Computed values

Fm-3m Al(100) on P4/nmm WO3(001)
functional: r2SCAN+rVV10
remark: this method failed a lab check: work of separation
work of separation: 1.44 J/m2

interface between Ru and InAs(110)
functional: r2SCAN with HSE06 band edges
remark: this method failed a lab check: a barrier's change between two contacts on one III–V crystal; this method failed a lab check: a barrier's change between two nitrides or other such compounds on Si or Ge
n-type barrier height: -0.631 eV
p-type barrier height: 0.881 eV

NaF(100) on top of AgInO2(01-12)
functional: r2SCAN+rVV10
work of separation: 0.853 J/m2
shortest nearest-neighbour distance across the interface: 2.19 Å
interface dipole potential: -1.62 eV

Ga0.4375In0.5625As–Al0.625Ga0.375As0.125Sb0.875 heterointerface on InP(001)
functional: HSE06 + SOC
conduction band offset of Al0.625Ga0.375As0.125Sb0.875 with respect to Ga0.4375In0.5625As: 0.936 eV
valence band offset of Ga0.4375In0.5625As with respect to Al0.625Ga0.375As0.125Sb0.875: -0.482 eV
theoretical Eg(In0.5625Ga0.4375As): 0.601 eV
theoretical Eg(Al0.625Ga0.375As0.125Sb0.875): 1.05 eV

Al(111) on top of GaSb(111)B, fit 4
functional: r2SCAN+rVV10
shortest nearest-neighbour distance across the interface: 2.47 Å
interface dipole potential: -0.495 eV

Pm-3n W(100) on P63mc ZnO(10-10)
functional: r2SCAN+rVV10 with HSE06 band edges
remark: this method failed a lab check: a barrier's change between two metals on one substrate
n-type barrier height: 0.0699 eV
p-type barrier height: 2.45 eV
experimental value: W on ZnO: Schottky barrier for electrons 0.49 eV ((0001) face, UV ozone cleaned, air exposed; ideality factor 3.2, I-V)

Cmcm YGe(001) on Fm-3m K2S(110)
functional: r2SCAN+rVV10
remark: this method failed a lab check: work of separation
work of separation: 0.906 J/m2

LiI(100)/PbS(100)
functional: r2SCAN+rVV10 with HSE06 band edges
valence band offset of LiI with respect to PbS: -0.873 eV
conduction band offset of LiI with respect to PbS: 3.65 eV

R-3 NiTiO3(0001) on R-3m GeSb2Te4(0001)
functional: r2SCAN+rVV10
work of separation: 0.513 J/m2
shortest nearest-neighbour distance across the interface: 2.88 Å
interface dipole potential: 0.387 eV

Ga(001) on top of hexagonal GaN(11-20)
functional: r2SCAN+rVV10
remark: this method failed a lab check: work of separation
work of separation: 1.46 J/m2

YHf6Ru4Al intermetallic in P4/mmm, tetragonal
functional: r2SCAN meta-GGA
formation energy from the elements: -0.54 eV/atom

Ir(001) coating on Sr-terminated SrHfO3(010)
functional: r2SCAN+rVV10
remark: this method failed a lab check: a work of adhesion's change between two substrates
work of separation: 1.37 J/m2
W_adh (upper limit 2 × metal surface energy): 1.37 J/m2
wetting angle θ: 128 °